Calculated properties

[PET-MAD-S 1.6+D3(BJ) (machine-learned potential)] In2Se5 (Cc): atomic volume = 27.6 Å³/atom
[PET-MAD-S 1.6 (machine-learned potential)] IrPd3As8 (R-3): arithmetic mean of the Voigt and Reuss shear moduli = 64.04 GPa, Young's modulus (Voigt–Reuss–Hill average) = 163.7 GPa, elastic stiffness c11 = 205.2 GPa, elastic stiffness c12 = 76.81 GPa, elastic stiffness c13 = 88.46 GPa, elastic stiffness c33 = 191.0 GPa
[LDA] monoclinic CsTlF2 (C2/m), (001) face, 5.4 Å thick: calculated energy gap = 3.75 eV
[r2SCAN] Ga2AlNP2 (I-4m2): atomic volume = 17.0 Å³/atom
[LDA] CaCu2Al2 (I4/mmm): calculated energy gap = 0.00 eV
[PBEsol] tetragonal Ca2Ru2O7 (I4_1/amd), P-on-O substitution (PO) (next to 2 Ru), 1-in-28 replacement: density of electronic states g(E) within roughly 0.4 eV on either side of the Fermi level = 0.565 states/eV per atom
[vdW-DF-C09] cubic Mg2RuH6 (Fm-3m), (111) face, 7.6 Å thick: ionisation energy = 5.30 eV
[rev-vdW-DF2] rhombohedral SrCu3 (R-3m): density of electronic states g(E) within roughly 0.2 eV on either side of the Fermi level = 0.396 states/eV per atom, mean carrier speed at the Fermi energy = 6.471 10⁵ m/s